Simulation summary

Calculations on a single gas-phase pair of neutral S and Cl atoms (lowest state found, referenced to the free atoms) with scalar-relativistic LDA (remark: not checked against measurements) yield an interaction energy (0.45 Å apart) of 897.8 eV, an interaction energy (0.5 Å apart) of 668.2 eV, an interaction energy (0.6 Å apart) of 398.5 eV, an interaction energy (0.7 Å apart) of 256.8 eV, an interaction energy (0.8 Å apart) of 172.2 eV and an interaction energy (0.9 Å apart) of 114.3 eV.

With rev-vdW-DF2, we obtain for the reaction NH3* + Br* → NH2* + HBr* on Si-terminated tetragonal MoSi2(112) a N-H distance in the transition state (breaking bond) of 2.82 Å, a H-Br distance in the transition state (forming bond) of 1.44 Å, a magnitude of the transition state's imaginary frequency (rigid slab) of 239 cm-1, a net Bader charge on the adsorbate in the transition state of -0.76 e and a zero-point correction to the forward barrier of -0.19 eV.

Calculations on a bilayer heterostructure of H-WSTe atop MoSe₂ (stacking sequence AbA BaB, Te-W-S with Te at the interface) (sites labeled bottom to top, uppercase for anions and lowercase for cations, strained to the same lattice parameter) with rev-vdW-DF2 (remark: not checked against measurements) yield an electrostatic potential step (vacuum above minus below) of -1231.7 mV, an interlayer shear mode of rigid layers of 18.9 cm-1 and an interlayer breathing mode of rigid layers of 29.1 cm-1.

Calculations on dissociation of adsorbed TiBr₃ into TiBr₂* and Br* on Si-terminated C54 TiSi₂(111) with optB88-vdW//rev-vdW-DF2 (remark: the same calculation in rev-vdW-DF2 missed its lab check) yield an activation barrier from the adsorbed reactant of 0.08 eV.

With HSE06 (partly with r2SCAN force constants) + T-matrix and Boltzmann transport, we obtain for Sc on Si's site in 3C-SiC (F-43m) (charge -1, no free-carrier scattering, 1e20 defects/cm³) (remark: the same calculation in r2SCAN missed its lab check on dopants that give free carriers; the defect's scattering is probably a little low; from a small supercell, whose images affect the defect strongly) a mean phonon-defect scattering rate (2 THz) of 0.25 ns⁻¹, a mean phonon-defect scattering rate (3 THz) of 1.6 ns⁻¹, a mean phonon-defect scattering rate (4 THz) of 8.9 ns⁻¹, a mean phonon-defect scattering rate (6 THz) of 290 ns⁻¹, a mean phonon-defect scattering rate (8 THz) of 120 ns⁻¹ and a mean phonon-defect scattering rate (12 THz) of 53 ns⁻¹.

Calculations on a single gas-phase pair of neutral Cu and Ir atoms (different orbitals for different spins, lowest state found) with scalar-relativistic r2SCAN yield an expectation value of S² (0.35 Å apart) of 0.00, an expectation value of S² (0.4 Å apart) of 0.00, an expectation value of S² (0.45 Å apart) of 0.00, an expectation value of S² (0.5 Å apart) of 0.00, an expectation value of S² (0.6 Å apart) of 0.00 and an expectation value of S² (0.7 Å apart) of 0.00.

Calculations on an O atom (bonded to 2 In and 2 Zn; 3.59 Å from the defect) at an O vacancy holding one H (charge +1; as H on metal; the missing O was bonded to 3 In and 1 Zn; nearest metals In at 2.0 Å, In at 2.4 Å, In at 2.5 Å, Zn at 2.9 Å and In at 3.4 Å) in a-InGaZnO (In:Ga:Zn = 5:1:3) with HSE06 on r2SCAN geometries (remark: such values missed their lab check; a learned potential made the glass; the structure isn't a minimum in HSE06) yield a quadrupole coupling C_Q of ¹⁷O of 2.58 MHz.

With HSE06+rVV10 on r2SCAN+rVV10 geometries, we obtain for a single Cr adatom on free-standing pristine monolayer h-BN under 6% biaxial tensile strain (remark: not checked against measurements; assumes that the spin changes freely) a barrier to pass through the sheet from where it lands of 4.30 eV.

Calculations on an isolated pair of neutral O and Hf atoms (lowest electronic state found, relative to the separate atoms) with scalar-relativistic Hartree-Fock (remark: not checked against measurements) yield an interaction energy (0.2 Å apart) of 9071.3 eV, an interaction energy (0.25 Å apart) of 5532.7 eV, an interaction energy (0.3 Å apart) of 3592.5 eV, an interaction energy (0.35 Å apart) of 2401.5 eV, an interaction energy (0.4 Å apart) of 1648.4 eV and an interaction energy (0.45 Å apart) of 1165.6 eV.

With ωB97M-V//ωB97X-D3(BJ), we obtain for the gas-phase dissociation Ru(CO)4(PMe3)⁺ → Ru(CO)3(PMe3) + CO⁺ (remark: not checked against measurements) a dissociation energy at 0 K of 9.09 eV.

Calculations on MoO₂Br₂(a) → MoOBr₂(a) + O(a) on the Mo(110) surface with a preadsorbed hydrogen density of 10.7 atoms/nm² (periodic surface cell of 1.12 square nanometres) with r2SCAN+rVV10//rev-vdW-DF2 (remark: the same calculation in rev-vdW-DF2 missed its lab check on clean surfaces' barriers; it may split as it lands; the layer rearranges into a higher form than its reference, and a lower one may exist) yield an activation barrier from the adsorbed reactant of 0.49 eV.

Calculations on a silver interstitial defect in rutile TiO₂ (P4₂/mnm) (atoms exchanged with reservoirs of the pure elements) with rev-vdW-DF2 with HSE06 band edges (remark: a lower state may be missing; the guest may have taken a host atom's site; not checked against measurements) yield a formation energy with Fermi level in mid gap of 3.23 eV and a most stable charge with Fermi level in mid gap of 1 e.